DFT results

crystal	system	method	remark	EB(Hf 4f7/2) (adsorbate-free surface E_vac = 0, calibrated to one experimental line) [eV]
hydroxylated monoclinic HfO2(-111), with 2.3 terminal OH and 2.3 bridging OH per nm²	surface Hf atom (bonded to 6 O, and to O of the adsorbate; 1.8 Å below the adsorbate-free surface's top heavy atom) beside intact adsorbed EtCOOH, coverage 0.76 per nm²	PBEsol ΔSCF on r²SCAN+rVV10 geometries	its lab check passed, but had no case like this; its calibration, in a metal, may not carry over; at best metastable, as a reacted form is lower; less sure for a transition metal in a compound	21.16